Simulation summary

| compound | symmetry | case | theory | remark | result |
|---|---|---|---|---|---|
| LaPTe | Pnma | (010) surface, 10.1 Å film | SevenNet-l3i5 (machine-learned potential) | - | γ_surf 0.6 J m-2 |
| GeGa4Se7 | Pc | neutral Se vacancy (site 6 of 7), 48-atom cell, from the pure elements | SG4 | doubtful: it includes the strain energy of another functional's geometry | formation energy E_f 1.9 eV |
| SrLa2O4 | Fd-3m | Sc substituting for La, 1 in 8 | vdW-DF3-opt1 | - | calculated largest gap near EF 3.513 eV; calculated highest occupied to lowest unoccupied eigenvalue gap 3.513 eV |
| TiRuAl2 intermetallic | F-43m | Zr-for-Ti substitution (Zr_Ti), 1 in 16 | LAK | - | calculated largest gap near EF 0.604 eV; calculated highest occupied to lowest unoccupied eigenvalue gap 0.604 eV |
| Au3Ag3In2 intermetallic | P3m1 | (11-20) face, 5.9 Å film | HSE06 | doubtful: it includes the strain energy of another functional's geometry | γ_surf 0.6 J m-2 |
| MgPd4In3 intermetallic | I4/mmm | Al-for-Mg substitution (Al_Mg), 1 in 4 | PBEsol | - | density of states within about 0.4 eV of the Fermi energy 0.337 states/eV per atom |
| Ca6GaAl intermetallic | I4/mmm | (100) face, 5.2 Å film | HISS | doubtful: it includes the strain energy of another functional's geometry | γ_surf 0.5 J m-2 |
| RhIn2 intermetallic | Fm-3m | (111) face, 7.2 Å film | HISS | - | calculated bandgap 0.0 eV |
| MgNi2In intermetallic | P4/mmm | neutral Ni vacancy defect (Vac_Ni), 32-atom cell, from the pure elements | AM05 | doubtful: it includes the strain energy of another functional's geometry | formation energy E_f 0.3 eV |
| Co2Sb3 (cobalt antimonide) | R-3c | neutral N interstitial defect (N_i), 30-atom cell, Co-rich | PBEsol | - | formation energy E_f 1.4 eV |
| Ba3LaO4 (barium lanthanum oxide) | Pmn2_1 | - | r2SCAN | - | volume per atom 24 Å3/atom |
| InSbO3 | R3m | (11-20) surface, 5.9 Å film | HSE06 | doubtful: the cells may differ in a second way, such as a distortion that only some of them made, so their differences needn't come from the stated change | calculated bandgap 4.1 eV |
| MgZr2Rh intermetallic | P4mm | (110) face, 9.1 Å film | r2SCAN | - | γ_surf 1.7 J m-2 |
| L12 USn3(111) | - | 10.5 Å film | HSE06 | not the ground state; doubtful | near-EF spin polarization -7.29 %; largest local spin magnetic moment μ_spin 2.495 μB |
| Nb2FeNiSn2 intermetallic | I-42d | - | MACE-MPA-0 (machine-learned potential) | - | K0 178 GPa |
| Hf2TaSSe5 | - | sheet | HSE12s | - | density of states within about 0.4 eV of the Fermi energy 0.290 states/eV per atom |